Simulation summary

(101)-oriented alpha-cristobalite SiO2 with 4.9 Q3 Si-OH surface sites per nm², band of the antisymmetric deformation of CH3 bonded to Ga (4 modes per cell) at the reacting site after the step Hf-O-H* + GaMe3 → Hf-O-GaMe2* + CH4 (earlier: HfCl4 binds at O-H and loses Cl as HCl, then H2O replaces the grafted group's Cl with OH, releasing HCl (three times)), cell area 1.6 nm² by r2SCAN+rVV10 (remark: such values missed their lab check in r2SCAN+rVV10; the product may have lower forms) -> intensity-weighted harmonic frequency ΣI_iω_i/ΣI_i 1446 cm-1, harmonic band position after H → D exchange 1045 cm-1
reactant complex of the gas-phase reaction Mo(N(CH3)2)4 + C6H5OH → Mo(OC6H5)(N(CH3)2)3 + HN(CH3)2, singlet; second reactant: a molecular model of a phenolic hydroxyl; surface modeled: an oxidised carbon mask, or a resist by r2SCAN-D4//ωB97X-D3(BJ) (remark: not checked against measurements) -> enthalpy at 298 K with respect to the infinitely separated reactants -34.9 kJ mol⁻¹
CF2CCHC(CF2)O(ads) → CFCCHC(CF2)O(ads) + F(ads) on Al/Cu-terminated θ-CuAl2(101) by harmonic transition-state theory on RPBE//rev-vdW-DF2 -> lg(k_fwd/s⁻¹) at 200 °C 5.4, lg(k_fwd/s⁻¹) at 300 °C 6.6, lg(k_fwd/s⁻¹) at 400 °C 7.4
the product complex of the gas-phase ligand exchange WH(O)2Cl + AlH3 → WH2(O)2 + AlH2Cl, singlet by r2SCAN-D4//ωB97X-D3(BJ) (remark: not checked against measurements) -> enthalpy at 298 K with respect to the infinitely separated reactants -158.0 kJ mol⁻¹
Co(acac) adsorbed on Co/Si-terminated CoSi2(110), acac: acetylacetonate by rev-vdW-DF2 (remark: this method missed its lab check) -> E_f (vs. Co(s), CH4(g), H2O(g), H2(g)) 3.11 eV
hydroxylated rutile SnO2(110), with 4.7 terminal OH and 4.7 bridging OH per nm², reaction O-In(NMe2)2* + H2O → O-In(NMe2)(OH)* + HNMe2 (co-reactant's ligand exchange; following O-H* + In(NMe2)3 → O-In(NMe2)2* + HNMe2; the grafted In is bonded to one O and one OH of the surface), 1.29 nm² cell by r2SCAN+rVV10 (remark: not checked against measurements; sensitive to the slab's thickness; the starting fragment isn't quite the equation's) -> precursor-state adsorption energy before reaction (negative = bound) -1.01 eV, reaction energy after desorption of the gaseous product, relative to the separated reactants -0.24 eV, overall reaction energy at the best site found, separated reactants to separated products -0.49 eV, reaction energy ΔE, separated reactants → adsorbed products (before desorption) -1.14 eV, desorption energy of the gaseous product 0.90 eV
3C-SiC (F-43m), Rh on Si's site, 3C polytype, charge 0, spin 1/2, about C3v symmetry, nucleus: C with 3 Si at 1.86 Å and 1 Rh at 2.03 Å, 2.03 Å from the atom with the most spin by PBEsol on HSE06 geometries -> carbon-13 contact hyperfine coupling 6.20 MHz, anisotropic ¹³C HFC A_aniso (A∥ = A_iso + 2A_aniso) 10.4 MHz, atomic spin population (Voronoi partitioning) 0.107 electrons
gas-phase abstraction MoCp2Cl2 + CH3 → MoCp2Cl + CH3Cl by ωB97X-D3(BJ) -> R_Mo–Cl (reacting bond in reactant 1) 2.44 angstrom, Mayer bond order of the reacting Mo-Cl bond in the first reactant 0.91, net charge on the Mo atom in reactant 1 by Hirshfeld partitioning 0.50 e